DFT (r2SCAN) predicts that the (1 1 0) surface plane of cubic In3Mg (Pm-3m) (top layer half a layer of MgIn, then 2 In) has a tensile surface stress averaged over directions of 0.5 N/m.
DFT (r2SCAN) gives the (1 0 0) surface plane of tetragonal Ni4Nb9Ge (I4/mcm) (top layer half a layer of Ni, then Nb) a work function of 3.52 eV.
DFT (r2SCAN) predicts that the (001) surface of BaSO4 (Pnma) (ending in O over O and Ba, from the bulk band edges) has an electron affinity of 0.24 eV.
r2SCAN+rVV10 with HSE06 band edges gives the Te_S defect in orthorhombic Sr3TeS2 (Immm) (optimal growth conditions for forming the defect) a formation energy with Fermi level at valence band top (charge +1) of 0.15 eV and a formation energy with Fermi level at valence band top (charge 0) of 0.16 eV.
hybrid DFT (HSE06) predicts that a nearest-neighbor Si_Al–Si_Al pair in θ-alumina has a transition level above valence band (+2/0) of 5.27 eV, a transition level below conduction band (+2/0) of 1.29 eV, a transition level above valence band (0/-2) of 6.26 eV and a transition level below conduction band (0/-2) of 0.31 eV.
DFT (r2SCAN) predicts that the (0 1 0) surface plane of orthorhombic AgLaAs2 (Pbcm) (top layer La, then La and 2 As and, on the other side, top layer 4 As, then La) has a mean surface energy of 1.27 J/m² and a mean tensile surface stress averaged over directions of -0.8 N/m.
r2SCAN+U predicts that the (0 0 1) surface plane of double perovskite WNiCa2O6 (top layer half a layer of Ca2O2, then 2 O) has a moment within spheres of topmost atoms (Ni) of 1.64 μB.
DFT (r2SCAN) gives the (100) surface of YBO2Se (Cmc21) (ending in YBO2Se over YBO2Se, from the bulk band edges) an ionization energy of 5.07 eV.
r2SCAN+rVV10 with HSE06 band edges predicts that the Fe_Hf defect in rhombohedral ordered Hf0.75Zr0.25S2 (R-3m) has a zero phonon line (electron capture at charge +1) of 1.32 eV, a relaxation energy (electron capture at charge +1) of 0.28 eV, a mean phonon energy (electron capture at charge +1) of 33 meV, a lower bound on the Huang Rhys factor (electron capture at charge +1) of 8.4, a classical barrier to nonradiative capture (electron capture at charge +1) of 0.95 eV and an emission peak if radiative (electron capture at charge +1) of 1.04 eV.
DFT (r2SCAN) gives a nearest-neighbor Va_Si–Va_N pair in β-silicon nitride a transition level above valence band (+2/+1) of -0.23 eV, a transition level above valence band (+1/0) of 0.43 eV, a transition level above valence band (0/-1) of 1.01 eV and a transition level above valence band (-1/-3) of 1.66 eV.
DFT (r2SCAN) predicts that the (001) surface of Sr5Co2N4 (P4/ncc) (ending in 4 Sr over 4 N) (remark: The ionisation energy lies outside the usual range, so it may be wrong) has a moment within spheres of topmost atoms (Co) of 1.59 μB.
r2SCAN with HSE06 band edges predicts that the F_O defect in trigonal MgGeTeO6 (P-31c) has a zero phonon line (hole capture at charge 0) of 3.73 eV, a relaxation energy (hole capture at charge 0) of 1.61 eV, a mean phonon energy (hole capture at charge 0) of 60 meV, a lower bound on the Huang Rhys factor (hole capture at charge 0) of 26.8, a classical barrier to nonradiative capture (hole capture at charge 0) of 0.70 eV and an emission peak if radiative (hole capture at charge 0) of 2.12 eV.
r2SCAN+rVV10 gives the (10-11) surface of CsGdS2 (R-3m) (ending in half a plane of Cs over S, from the bulk band edges) an electron affinity of 1.81 eV.
hybrid DFT (HSE06) predicts that the Li_Sr defect in alpha-strontium aluminate (at (0.2, 0, 0.03), Wyckoff 2a) (remark: further charges may be stable) has a transition level above valence band (0/-1) of 0.77 eV and a transition level below conduction band (0/-1) of 5.18 eV.
r2SCAN with HSE06 band edges gives F on O's site in SrNb2O4 (Pbcm) (site 4d at 0.49 0.85 0.25, in the growth that favours it most) a formation energy with Fermi level in mid gap of 1.54 eV.
r2SCAN with HSE06 band edges gives the Mg_i defect in triclinic ZrMg4N4 (P-1) (remark: further charges may be stable) a transition level above valence band (+2/+1) of 2.08 eV and a transition level below conduction band (+2/+1) of 0.33 eV.
hybrid DFT (HSE06) predicts that O on C's site next to O on C's site in C (Fd-3m) has a net spin moment (charge +2) of 0 μB, a net spin moment (charge +1) of 1 μB, a net spin moment (charge -1) of 1 μB and a net spin moment (charge -2) of 0 μB.
DD-RSH-CAM gives the Ca_C defect in 4H-silicon carbide (Wyckoff site 2b, x = 1/3, y = 2/3, z = 0.44) a transition level above valence band (+4/+3) of 0.59 eV, a transition level below conduction band (+4/+3) of 2.77 eV, a transition level above valence band (+3/+2) of 1.14 eV, a transition level below conduction band (+3/+2) of 2.22 eV, a transition level above valence band (0/-2) of 2.93 eV and a transition level below conduction band (0/-2) of 0.43 eV.
DFT (r2SCAN) gives a neutral O vacancy in GeSi3O8 (P3221) (site 6c at 0.06 0.85 0.56, O-rich) a unrelaxed formation energy of 5.51 eV and a change of net moment of 0.0 μB.
DFT (r2SCAN) gives a nearest-neighbor Sc_Zr–Cl_O pair in monoclinic zirconia (P21/c) a metastable transition level above valence band (+3/+2) of -0.42 eV, a metastable transition level above valence band (+2/+1) of 0.21 eV and a metastable transition level above valence band (+1/0) of 0.09 eV.
r2SCAN+rVV10 with HSE06 band edges predicts that orthorhombic SnAg2Te2Se (Cmc21) has a p type limit above valence band of -0.17 eV.
DFT (r2SCAN) gives the (0 1 1) surface plane of orthorhombic Ce3B2N4 (Immm) (top layer half a layer of Ce, then N) a work function of 1.88 eV.
r2SCAN with HSE06 band edges gives the Ca_La defect in rhombohedral NiMgLa2O6 (R-3) a unpaired electrons (charge +1) of 0.00, a unpaired electrons (charge 0) of 1 and a unpaired electrons (charge -1) of 0.00.
r2SCAN with HSE06 band edges gives the Cl_S defect in orthorhombic Dy2OS2 (Pnma) (4c site (0.32, 0.25, 0.55), most favorable growth conditions for this defect) (remark: further charges may be stable) a formation energy with Fermi level in mid gap of -0.53 eV.